Calculated properties

| formula | space group | case | functional | volume per atom [Å^3/atom] |
|---|---|---|---|---|
| cubic Sc32Sb31 | Im-3m | NSP calculation | r²SCAN | 24.0 |